{"formula": "V8Mo", "sg": "I4/mmm", "xc": "DFT-r2SCAN", "volume [Å³/atom]": 13.5}
{"formula": "Y2S2Te", "sg": "Immm", "xc": "PET-OMAD-S (machine-learned potential)", "volume [Å³/atom]": 29.1}
{"formula": "LuAuIn", "sg": "P-62m", "xc": "DFT-PBEsol", "volume [Å³/atom]": 21.2}
{"formula": "Zr5Ru4Cu", "sg": "P4/mmm", "xc": "DFT-PBEsol", "volume [Å³/atom]": 16.9}